Formula	Symmetry	Theory	Average unscreened plasma frequency [eV]
NaGe6As6	C2/m	r2SCAN+rVV10, from the Fermi surface	2.44
MnCoAs	Pnma	r2SCAN, from the Fermi surface	1.31
Zr₂PCl₂	P3̄m1	r2SCAN, from the Fermi surface	4.38
KCu₄Se₃	P4/mmm	r2SCAN, from the Fermi surface	2.26
La₃Ac₃B₂N₇	Cm	r2SCAN+rVV10, from the Fermi surface	1.75
LaIrC	P4/mmm	r2SCAN+rVV10, from the Fermi surface	5.91
Ti₆BP₂	P6̄2m	r2SCAN, from the Fermi surface	2.26
IrCuBe₂	Fm3̄m	r2SCAN, from the Fermi surface	7.72
CrB-type HfAl	-	r2SCAN+rVV10, from the Fermi surface	4.78
Zr₂N	P4₂/mnm	r2SCAN, from the Fermi surface	3.98
cubic perovskite SrWO₃	-	PBEsol, from the Fermi surface	6.03
Ta₂NbS₆	P3̄1m	r2SCAN, from the Fermi surface	4.44